{"formula": "hydroxylated monoclinic HfO2 (001) slab, 7.6 bridging OH per nm², 3.8 OH per nm² replaced by F", "case": "reaction OH(surface) + HF(g) → F(surface) + H2O(g), 1.05 nm² cell", "xc": "r2SCAN+rVV10", "remark": "not checked against measurements", "mean reaction energy (from zero up to this coverage) [eV]": -0.45, "mean reaction energy (from 1.9 per nm² up to this coverage) [eV]": -0.44}
{"formula": "chlorine-exchanged hydroxylated α-Al2O3(0001) (15.3 bridging OH nm⁻², 10.2 nm⁻² of them replaced by Cl)", "case": "reaction OH(surface) + 1/2 Cl2(g) → Cl(surface) + 1/2 O2(g) + 1/2 H2(g), 1.37 nm² cell", "xc": "r2SCAN+rVV10", "remark": "not checked against measurements; a rebuilt layer, which a real surface needn't reach", "mean reaction energy (from zero up to this coverage) [eV]": 1.97}
{"formula": "initially unpassivated copper (110) surface with iodine adsorbed to an areal density of 1.4 atoms/nm²", "case": "reaction HI(g) → I(surface) + 1/2 H2(g), 0.72 nm² cell", "xc": "RPBE//r2SCAN+rVV10", "remark": "r2SCAN+rVV10 missed its lab check", "mean reaction energy (from zero up to this coverage) [eV]": -1.34}
{"formula": "Si(111), with one Cl on each top Si atom, after adsorbing 5.2 Cl per nm²", "case": "reaction HCl(g) → Cl(surface) + 1/2 H2(g), 1.15 nm² cell", "xc": "HSE06//r2SCAN+rVV10", "remark": "r2SCAN+rVV10 missed its lab check on metals; a rebuilt layer, which a real surface needn't reach", "mean reaction energy (from zero up to this coverage) [eV]": 0.08}